Calculated properties

rev-vdW-DF2 predicts that Al(C₂H₅)₃ on the Al-precovered (16.4 atoms nm⁻²), Al/Sc-terminated Al₃Sc(111) surface (lateral cell area: 1.16 nm²) (remark: the surface itself rearranges; an adsorbed state may be short-lived) has a q_ads (Bader) of -0.33 e, a change in work function due to adsorption of -0.20 eV and a maximum harmonic vibrational wavenumber of the adsorbate of 3012 1/cm.
PBE0-D3(BJ)//ωB97X-D3(BJ) gives the gas-phase dissociation MoCpMe(CO)3 → MoCp(CO)3 + CH3 (remark: not checked against measurements) a dissociation energy at 0 K of 1.86 eV.
r2SCAN+rVV10 gives one Ni adatom on free-standing monolayer 1H-MoS₂ with three vacant S columns around one ring (relaxed adsorption geometry) (remark: this method missed its lab check) an absolute out-of-plane displacement from the sheet mid-plane of 1.52 Å.
harmonic transition-state theory on r2SCAN+rVV10//rev-vdW-DF2 predicts that the reaction CH3CH2CO* → CH3CHCO* + H* on Co(0001) (remark: the same calculation in rev-vdW-DF2 missed its lab check on barriers) has a 200 °C forward rate constant, log10(k/s⁻¹) of 6.4, a 300 °C forward rate constant, log10(k/s⁻¹) of 7.5, a 400 °C forward rate constant, log10(k/s⁻¹) of 8.3 and a log10 of the backward rate constant in site⁻¹ s⁻¹ at 300 °C and unit coverages of 7.4.
r2SCAN+rVV10 predicts that the etch step (*O)2SiF2 + CH2F2(g) → (*O)SiF3 + *OCH2F (CH2F2 breaking the Si-O back bond; once the site has reacted with 1 HF) on OH-functionalized amorphous SiO₂ at 4.1 OH/nm² (central Si with r(Si–F) = 1.57, 1.58 Å and r(Si–O) = 1.60, 1.61 Å before reaction, scissile bond 1.61 Å, A_cell = 1.45 nm²) (remark: one patch of a glass that a learned potential made; one site of one small amorphous model; the surface is metastable, as it has a lower form) has a Si-F distance at the transition state (a bond that the reaction forms) of 1.69 Å, a O-C distance at the transition state (a bond that the reaction forms) of 2.30 Å, a scissile F–C bond length in the transition structure of 2.26 Å, a scissile Si–O bond length in the transition structure of 1.72 Å and a TS imag. freq. (lower limit) of 251 1/cm.
r2SCAN predicts that Mo substituting for Si at the coincidence interface of tetragonal MoSi2(110) with Ru(0001) (substituting on the most compressed Si site, one antisite atom per 1.24 nm², matched at 7:19 surface cells, rotated by 4.2°, Ru strained by 1.6% and 1.3%) (remark: not checked against measurements; an idealized interface, with no sites tried inside the Ru) has a segregation energy E_seg (zero: solute substituting in bulk MoSi₂, negative: bound) of -2.25 eV.
rev-vdW-DF2//r2SCAN+rVV10 gives the reaction Cu* + CH3COOH(g) → Cu(CH3COO)(g) + 0.5 H2(g) at the added Cu atom (originally bonded to 3 Cu) on adatom-bearing Cu(111) (A = 1.37 nm² per surface cell) (remark: not checked against measurements) a net reaction energy per atom removed of 1.99 eV.
rev-vdW-DF2 gives atomic oxygen adsorbed on rhodium (211) with oxygen preadsorbed at 7.5 atoms/nm² (lateral cell area: 1.07 nm²) a q_ads (Bader) of -0.69 e, a change in work function due to adsorption of 0.17 eV and a maximum harmonic vibrational wavenumber of the adsorbate of 481 1/cm.
r2SCAN-D4//ωB97X-D3(BJ) predicts that gaseous MnH(CO)4 (name: tetracarbonylhydridomanganese) (remark: not checked against measurements) has a vertical ionisation energy (VIE) of 8.98 eV, an EA (vertical) of 2.13 eV, an adiabatic electron affinity (EA_a) of 2.56 eV and an anion vertical electron detachment energy (VEDE) of 2.74 eV.
PBE0-D3(BJ)/SMD//B3LYP-D4 with 12 explicit outer waters gives the aqueous half-reaction [RuO3(OH)(H2O)] + H⁺ + e⁻ ⇌ [RuO(OH)4] (remark: the method's mean absolute error on like measurements is 0.19 V; spin-contaminated; a structure keeps a stray imaginary mode) an E° vs SHE of 1.57 V.
r2SCAN-D4/SMD//B3LYP-D4 with 12 explicit outer waters gives the complexation reaction [Fe(H₂O)₆]³⁺ + C₇H₃NO₄²⁻ = [Fe(C₇H₃NO₄)(H₂O)₃]⁺ + 3 H₂O in water (ligand, in any protonation state: dipicolinate) (remark: the same calculation in ωB97M-V/SMD missed its lab check; the method's mean absolute error on like measurements is 1.9 log units; a structure keeps a stray imaginary mode) a common logarithm of the equilibrium binding constant at 25 °C of 18.1.
rev-vdW-DF2//r2SCAN+rVV10 predicts that ZrCp(NMe2)3 adsorbed on bare Cu2O(111) (non-dissociative adsorption, θ = 0.81 nm⁻²) (remark: not checked against measurements; partly dissociated, with a bond stretched by over 18%; distant slab atoms move, so it may depend on the cell's size; the surface is metastable, as it has a lower form) has an adsorbate binding energy Eb (more negative = stronger binding) of -2.57 eV.